Computed values

Sb4O5F2 in P21; r2SCAN+rVV10; average QTAIM atomic volume of Sb: 21.3 Å3; average QTAIM atomic volume of O: 13.9 Å3; average QTAIM atomic volume of F: 15.6 Å3
MnPtRhTi in F-43m, #216; r2SCAN; average QTAIM atomic volume of Ti: 9.2 Å3; average QTAIM atomic volume of Mn: 10.6 Å3; average QTAIM atomic volume of Rh: 18.3 Å3; average QTAIM atomic volume of Pt: 21.4 Å3
C5O3Ti8 in R-3m, #166; r2SCAN; average QTAIM atomic volume of Ti: 8.0 Å3; average QTAIM atomic volume of C: 12.5 Å3; average QTAIM atomic volume of O: 11.1 Å3
MoNb6Rh in Pm-3, #200; r2SCAN; average QTAIM atomic volume of Nb: 16.1 Å3; average QTAIM atomic volume of Mo: 20.6 Å3; average QTAIM atomic volume of Rh: 21.8 Å3
As2HgKRbZn in P3m1, #156; r2SCAN+rVV10; average QTAIM atomic volume of Rb: 28.7 Å3; average QTAIM atomic volume of K: 21.6 Å3; average QTAIM atomic volume of Hg: 30.0 Å3; average QTAIM atomic volume of Zn: 21.8 Å3; average QTAIM atomic volume of As: 35.2 Å3
F5Hg2 in P-1, #2; r2SCAN; average QTAIM atomic volume of Hg: 15.9 Å3; average QTAIM atomic volume of F: 13.2 Å3
C16H13NO7Zn in P-1, #2; r2SCAN+rVV10; average QTAIM atomic volume of N: 11.6 Å3; average QTAIM atomic volume of H: 4.7 Å3; average QTAIM atomic volume of Zn: 10.7 Å3; average QTAIM atomic volume of C: 9.1 Å3; average QTAIM atomic volume of O: 17.1 Å3
GaRuV6 in Pm-3, #200; r2SCAN; average QTAIM atomic volume of V: 11.5 Å3; average QTAIM atomic volume of Ru: 20.6 Å3; average QTAIM atomic volume of Ga: 17.0 Å3
B3Be3F4NaO9Sr3 in R3m, #160; r2SCAN; average QTAIM atomic volume of Na: 8.5 Å3; average QTAIM atomic volume of Sr: 16.8 Å3; average QTAIM atomic volume of Be: 1.3 Å3; average QTAIM atomic volume of B: 1.6 Å3; average QTAIM atomic volume of O: 15.7 Å3; average QTAIM atomic volume of F: 14.4 Å3
Au2Ca3Mg in Immm, #71; r2SCAN; average QTAIM atomic volume of Ca: 15.8 Å3; average QTAIM atomic volume of Mg: 19.3 Å3; average QTAIM atomic volume of Au: 45.9 Å3
Sc10In3Te3 in P-62m; r2SCAN; average QTAIM atomic volume of Sc: 14.7 Å3; average QTAIM atomic volume of In: 37.8 Å3; average QTAIM atomic volume of Te: 36.6 Å3
AuInLaPd in R3m, #160; r2SCAN; average QTAIM atomic volume of La: 21.9 Å3; average QTAIM atomic volume of Pd: 22.9 Å3; average QTAIM atomic volume of Au: 26.9 Å3; average QTAIM atomic volume of In: 21.1 Å3